PET-OMAD-S (machine-learned potential) gives chalcostibite-type CuSbSe$_{2}$ ((010) biaxial strain, ε$_{∥}$ = -3%, ε$_{⊥}$ = 0) an energy relative to the unstrained cell of 14.75 meV/atom and a mean in-plane stress, positive in tension of -3.730 GPa.
B3LYP gives AlN (-0.5% equibiaxial strain in (10-10)) a computed smallest direct gap of 6.058 eV. In the lab, unstrained AlN (wurtzite, P63mc) shows a band gap of 6.2 eV (298 K).